Calculated properties

[transition-state theory on r²SCAN+rVV10] bare W(110) surface, reaction OctSH → C8H17S* + H* (by S-H scission; OctSH = 1-octanethiol), 1.48 nm² supercell, gas pressure 10 Pa (remark: this method missed its lab check on sticking probabilities; crowded by its periodic images): log10(r_net / s⁻¹) per site at 150 °C, competing reactions neglected = 4.3, log10(r_net / s⁻¹) per site at 250 °C, competing reactions neglected = 4.3, log10(r_net / s⁻¹) per site at 350 °C, competing reactions neglected = 4.2, log10(r_net / s⁻¹) per site at 450 °C, competing reactions neglected = 4.2
[DD-r²SCAN] β-silicon nitride, substitutional platinum impurity at the silicon site, M_tot = 1 μ_B at q = -1, M_tot = 0 μ_B at q = -2 (remark: the spin is unsure; a lower electronic state was found; such values missed their lab check): 0 K emission peak width (FWHM) for capture of a CBM electron by the -1 charge state = 0.47 eV, emission linewidth at 0 K for hole capture by the -2 charge state = 0.50 eV
[rev-vdW-DF2//r²SCAN+rVV10] bare Cu(111), reaction [C5H4N]* + Ru(tmm)(CO)3 → [C5H4N]Ru(tmm)(CO)2* + CO (Ru(tmm)(CO)3 = tricarbonyl(trimethylenemethane)ruthenium) at a full inhibitor layer of pyridine (bound by pyridine → C5H4N* + ½ H2; 4.7 per nm²), 1.48 nm² cell (remark: not checked against measurements; from a constrained structure, not a true saddle): saddle-point energy relative to the isolated reactants = 2.85 eV, energy barrier with respect to the adsorbed state = 3.28 eV
[RPBE] fcc nickel, substitutional copper dopant (remark: this method missed its lab check): diagonal component of the isotropic elastic dipole tensor, P_11 = P_22 = P_33 (positive for lattice expansion) = 1.1 eV
[r²SCAN on r²SCAN+rVV10 geometries] isolated slab with 4 metal-atom layers built from bulk ferroelectric Pca21 ZrO2 in the (100) orientation, polar c axis, optimized in-plane lattice constants, as-cut surface areas used, unpassivated (remark: not checked against measurements): surface energy γ (mean of both faces) = 1.8 J/m^2, relative energy ΔE referenced to monoclinic P21/c bulk = 786.2 meV per cation, energy of the parent bulk crystal relative to the bulk monoclinic (P21/c) phase = 50.0 meV per cation, absolute vacuum-level difference between the two surfaces = 0.38 eV
[DFT-r2SCAN] Σ89 (994)[1-10] symmetric tilt grain boundary in bcc Ta (remark: may depend on the cell's size): largest interstitial void radius, measured to the nearest nucleus = 2.24 angstrom
[transition-state theory on HSE06-D3(BJ)//r²SCAN+rVV10] OH-terminated amorphous Al2O3 (7.2 OH nm⁻²), reaction O-H* + MoCl5 → O-MoCl4* + HCl at a full inhibitor layer of aniline (bound by aniline + OH* → C6H6N* + H2O; 4.5 per nm²), less one molecule per cell,, 1.11 nm² supercell, gas pressure 10 Pa (remark: not checked against measurements; a surface atom is drawn up, over an unknown barrier; an unconfirmed saddle; one patch of a glass that a learned potential made; the slab has a lower form; with estimated vibrations): log10 of the rate constant from the adsorbed state in s⁻¹ at 400 °C = -2.5
[HSE06 ΔSCF on r²SCAN geometries] quartz (silica) (space group P3221), substitutional nitrogen impurity at the oxygen site neighboring interstitial copper, charge 0, atom: N with 2 Si at 1.66 Å and 1 Cu at 1.84 Å, part of the defect (remark: such values missed their lab check): ΔE_B(N 1s) relative to N_O (q = -1) = 2.20 eV
[DFT-r2SCAN] Si impurity at the Σ5 (310)[001] symmetric tilt grain boundary in face-centered cubic Rh, solute coverage of one atom per 0.91 nm² (remark: not checked against measurements): segregation energy to the free surface, referenced to a substitutional solute in bulk Rh, without solute migration to another surface site after cleavage (negative favours segregation) = -0.40 eV
[r²SCAN+rVV10] wurtzite polymorph of AlN, (0001) thin film under +1% biaxial strain: mean Bader charge on Al atoms = 2.50 e, mean Bader charge on N atoms = -2.50 e
[HSE06//r²SCAN+rVV10] dimer-reconstructed Si(100)-(2×1) surface, each dimer atom capped by one H, after uptake of 5.1 HCl nm⁻², reaction HCl(g) → HCl(surface, split or whole), A = 1.18 nm² per surface cell (remark: r2SCAN+rVV10 missed its lab check on metals; a rebuilt layer, which a real surface needn't reach): coverage-averaged reaction energy, 0 → this coverage = -0.72 eV, mean energy of reaction for raising the coverage from 3.4 per nm² to this value = -0.74 eV
[PBE0-D3(BJ)//ωB97X-D3(BJ)] gaseous YI, name: yttrium monoiodide (remark: not checked against measurements; probably a little low, as the bonds to iodine come out too short): vertical electron affinity = 0.81 eV, first VDE of the corresponding monoanion = 1.02 eV
[PBE0-D3(BJ)/SMD//B3LYP-D4 with no outer waters] reaction of [Sn(H2O)5]²⁺ with C2H3N3 in water to give [Sn(C2H3N3)(H2O)3]²⁺ and 2 H2O, ligand, in any protonation state: 1,2,4-triazole (remark: the same calculation in ωB97M-V/SMD missed its lab check; the method's mean absolute error on like measurements is 8.8 log units): common logarithm of the equilibrium binding constant at 25 °C = 1.6
[ωB97M-V//ωB97X-D3(BJ)] gas-phase dissociative ionization e⁻ + Mo(NtBu)Br2 → MoBr2⁺ + NtBu + 2 e⁻ (remark: not checked against measurements): 0 K thermochemical threshold energy = 13.33 eV
[transition-state theory on optB88-vdW//r²SCAN+rVV10] Ru(0001), with a full layer of H in fcc hollows, aniline adsorbed, 1.01 nm² cell (remark: not checked against measurements): Arrhenius parameter E_a of molecular desorption at 250 °C = 0.71 eV, log10 of the rate constant for non-dissociative desorption in s⁻¹ at 150 °C = 8.2, log10 of the rate constant for non-dissociative desorption in s⁻¹ at 250 °C = 9.8, log10 of the rate constant for non-dissociative desorption in s⁻¹ at 350 °C = 10.9, log10 of the rate constant for non-dissociative desorption in s⁻¹ at 450 °C = 11.7
[HSE06 on r²SCAN geometries] amorphous Ga-Zn mixed oxide with a molar Ga-to-Zn ratio of 1:1, O atom (bonded to 2 Ga and 1 Zn; 2.96 Å from the defect) (the higher in coupling of 2 such) at an O vacancy holding one H (charge +1; as H on metal; the missing O was bonded to 1 Ga and 3 Zn; nearest metals Zn at 1.7 Å, Zn at 1.8 Å, Zn at 2.6 Å, Ga at 3.2 Å and Ga at 3.2 Å) (remark: such values missed their lab check; a learned potential made the glass; includes a lasting rearrangement of the glass): nuclear quadrupole coupling constant C_Q of ¹⁷O = 5.49 MHz